Computed values

With DFT (r2SCAN), we obtain for Y2CuAl3 in P63/mmc a calculated density of 4.64 g/cc, an energy above the convex hull of competing phases of 33 meV atom⁻¹, an atomisation energy per atom of 4.32 eV atom⁻¹ and a Fermi-level density of states of 0.50 per eV per atom.
Calculations on cubic Hf6PdAu in #200 with DFT (r2SCAN) yield a calculated density of 14.30 g/cc, an energy above the convex hull of competing phases of 95 meV atom⁻¹, an atomisation energy per atom of 5.98 eV atom⁻¹ and a Fermi-level density of states of 1.04 per eV per atom.
With hybrid DFT (HSE06), we obtain for trigonal Li2VS2 in #164 a calculated smallest direct gap of 3.74 eV.
With HSE06 with spin-orbit coupling where it matters, at 300 K, we obtain for hexagonal SrSi4O9 in #188 a HSE06 electron DOS mass of 0.53 m_e.
With DFT (r2SCAN), we obtain for trigonal CoNiAlSi2 in #156 a mean atomic volume of 12.2 Å³ per atom.
Calculations on orthorhombic SrLu2Se4 in #62 with hybrid DFT (HSE06) yield a calculated smallest direct gap of 2.24 eV and a calculated electronic band gap Eg with SOC included of 2.14 eV.
Calculations on monoclinic KCu3WS4 in #3 with hybrid DFT (HSE06) yield a calculated smallest direct gap of 0.84 eV.
With DFT (r2SCAN), we obtain for Li5AgO4 in C2/m a mean atomic volume of 10.1 Å³ per atom.
With DFT (PBEsol), we obtain for RbCuTe in P213 a calculated density of 5.13 g/cc and an energy above the convex hull of competing phases of 64 meV atom⁻¹.
Calculations on the (100) surface plane of tetragonal MnGe2O6 in #136 with DFT (r2SCAN) yield a surface energy σ of 1.26 J/m^2.
Calculations on Ag3In4O8 in R-3m with HSEsol yield an E_form of -1.04 eV atom⁻¹.
Calculations on orthorhombic Rb2HfO3 in #63 with r2SCAN+rVV10 yield an E_form of -2.74 eV atom⁻¹.
Calculations on the (001) surface plane of P-Cu2WS4 with DFT (r2SCAN) yield a surface energy σ of 0.04 J/m^2.
Calculations on CoRhGe2 in P21 with DFT (r2SCAN) yield a calculated density of 9.45 g/cc, an energy above the convex hull of competing phases of 98 meV atom⁻¹ and an atomisation energy per atom of 4.71 eV atom⁻¹.
Calculations on hexagonal W6Re2AuC7 in #187 with DFT (r2SCAN) yield an E_form of -0.07 eV atom⁻¹.
With DFT (r2SCAN), we obtain for MgAl2O4 in Cm an E_form of -3.25 eV atom⁻¹. In experiments on MgAl2O4 (Fd-3m), the formation enthalpy is -2306.2 kJ/mol, or -3.4146 eV/atom (298 K).
With hybrid DFT (HSE06), we obtain for tetragonal Th3Ni3Sb4 in #115 a calculated band gap of 0.00 eV.
Calculations on rhombohedral Fe3Sn in #166 with DFT (r2SCAN) yield a calculated density of 8.43 g/cc, an energy above the convex hull of competing phases of 67 meV atom⁻¹, an atomisation energy per atom of 4.24 eV atom⁻¹ and a Fermi-level density of states of 0.44 per eV per atom.
With r2SCAN+rVV10, we obtain for rhombohedral GaSb3O6(PO4)2 in #166 an incompressibility of 153 GPa.
Calculations on rhombohedral Sc16O15 in #166 with r2SCAN+rVV10 yield a mean atomic volume of 11.3 Å³ per atom.
With r2SCAN+rVV10, without spin-orbit coupling, over all directions, we obtain for orthorhombic Ga2S3 in #36 an average electron effective mass of 0.42 m_e.
Calculations on the (01-12) surface plane of rhombohedral CdZn3SeS3 in #160 with DFT (r2SCAN) yield a surface energy σ of 0.45 J/m^2.
Calculations on Fe19Ga3GeTe4 in Pmm2 with DFT (r2SCAN) (remark: 65% if the elements aren't told apart) yield a dominant facet family's share of the equilibrium crystal shape (ECS) area of 33 %.
Calculations on triclinic Sr4AgScTe2O12 in #2 with DFT (r2SCAN) yield an incompressibility of 130 GPa.
With r2SCAN+rVV10, we obtain for trigonal Rb2Te in #164 a magnetic moment per atom of 0.00 μB/atom.
Calculations on orthorhombic Ba4Al6O12(O2) in #42 with DFT (r2SCAN) yield a calculated density of 3.72 g/cc, an energy above the convex hull of competing phases of 22 meV atom⁻¹ and an atomisation energy per atom of 6.04 eV atom⁻¹.
With DFT (r2SCAN), we obtain for cubic Hf3Re2N in #213 a calculated density of 16.01 g/cc, an energy above the convex hull of competing phases of 102 meV atom⁻¹, an atomisation energy per atom of 7.31 eV atom⁻¹ and a Fermi-level density of states of 0.55 per eV per atom.
Calculations on orthorhombic ordered Ga0.2Al0.8As in #36 with r2SCAN+rVV10 yield an E_form of -0.56 eV atom⁻¹.
Calculations on CaBePH in P3m1 with hybrid DFT (HSE06) yield a calculated smallest direct gap of 3.06 eV, a calculated density of 2.49 g/cc and an energy above the convex hull of competing phases of -92 meV atom⁻¹.
With DFT (r2SCAN), we obtain for monoclinic AlWO4 in #12 a G of 154 GPa and a Young's modulus E of 387 GPa.
Calculations on orthorhombic LiRhSiO4 in #62 with DFT (r2SCAN) yield a mean atomic volume of 9.8 Å³ per atom.
Calculations on a neutral Ni vacancy in Ni5Pd4 in I4/mmm with DFT (r2SCAN) yield a change in total cell magnetization due to one vacancy of -0.83 Bohr magnetons.